Calculated properties

| crystal | space group | case | theory | remark | vacancy-induced change in total magnetic moment [μB] |
|---|---|---|---|---|---|
| cubic HgIn₂Se₂S₂ | F-43m, No. 216 | neutral In vacancy | r2SCAN+rVV10 | - | 0.96 |
| tetragonal Ni₁₃Pd₄Zn₂In₅N₄ | P4/mmm, No. 123 | neutral N vacancy | r²SCAN | - | 0.00 |
| hexagonal Mo₂GaN | P6₃/mmc, No. 194 | neutral Ga vacancy | r²SCAN | - | 0.00 |
| thiogallate-type CdAl₂Se₄ | - | neutral Cd vacancy | r²SCAN | - | 2 |
| Cs2Zn3S4 | Ibam | neutral Zn vacancy | r²SCAN | - | 0.00 |
| Y2Si4N7 | P1 | neutral N vacancy | r²SCAN | - | 1 |
| hexagonal Y₂MnOs₃ | P6₃/mmc, No. 194 | neutral Y vacancy | r²SCAN | - | 0.07 |
| monoclinic FeGa(AsO₄)₂ | C2, No. 5 | neutral O vacancy | r2SCAN+U | - | 0.00 |
| Ca3CdS4 | Pm-3m | neutral S vacancy | r2SCAN+rVV10 | - | 0.00 |
| orthorhombic BaY₂Te₄ | Pnma, No. 62 | neutral Y vacancy | r2SCAN+rVV10 | - | 0.00 |
| cubic Ca₃Mg₈Rh₄ | Fm-3m, No. 225 | neutral Rh vacancy | r²SCAN | - | 0.00 |
| tetragonal Ba₄SiTe₂ | I-42d, No. 122 | neutral Te vacancy | r²SCAN | - | 0.00 |
| NaBiTeS | P21/m | neutral Te vacancy | r2SCAN+rVV10 | - | 0.00 |
| orthorhombic TaPd₂Cu | Pmmn, No. 59 | neutral Pd vacancy | r²SCAN | - | 0.00 |
| monoclinic Al₉O₁₂(AsO₄) | P2₁, No. 4 | neutral O vacancy | r²SCAN | - | 0.00 |
| rhombohedral HgZrO₃ | R-3c, No. 167 | neutral O vacancy | r²SCAN | - | 0.00 |
| Ca3Ge2S2 | R-3m | neutral S vacancy | r²SCAN | - | 0.00 |
| hexagonal Ba₂AgAsS | P6₃/mmc, No. 194 | neutral Ag vacancy | r2SCAN+rVV10 | - | 0.00 |
| monoclinic Y₂GeO₅ | C2/c, No. 15 | neutral O vacancy | r²SCAN | - | 0.00 |
| monoclinic Ag₂CdSiTe₂Se₂ | C2, No. 5 | neutral Te vacancy | r2SCAN+rVV10 | - | 0.00 |
| orthorhombic perovskite SrSnO₃ | Pnma, No. 62 | neutral O vacancy | r²SCAN | - | 0.00 |
| rhombohedral ordered PbHf₀.₈Zr₀.₂O₃ | R3c, No. 161 | neutral O vacancy | r²SCAN | - | 0.00 |
| cubic Sr₁₃Nd₃Al₈Ta₈O₄₈ | F-43m, No. 216 | neutral O vacancy | r2SCAN+U | 4f moments left out | 0.08 |
| cubic Ag₂Ru₂O₇ | Fd-3m, No. 227 | neutral O vacancy | r2SCAN+U | - | 2.62 |
| orthorhombic WMo₂Ni₃Pd₃ | Pmmn, No. 59 | neutral Ni vacancy | r²SCAN | - | 0.00 |
| LiMoO2 | R-3m | neutral Mo vacancy | r2SCAN+U | - | 0.00 |
| tetragonal Na₂CdO₂ | I4/mmm, No. 139 | neutral Cd vacancy | r²SCAN | - | 0.00 |
| Ni3V2O8 | Cmce | neutral O vacancy | r2SCAN+U | - | 0.00 |
| monoclinic Li₂MgAl₂S₅ | P2₁, No. 4 | neutral Mg vacancy | r²SCAN | - | 2 |
| Bi3PtGe2O11 | Pc | neutral O vacancy | r²SCAN | - | 1.4 |
| cubic Fe₃Pt | Pm-3n, No. 223 | neutral Fe vacancy | r²SCAN | - | -2.67 |
| monoclinic Li₂W₅S₁₂ | P2, No. 3 | neutral W vacancy | r2SCAN+rVV10 | - | 0.00 |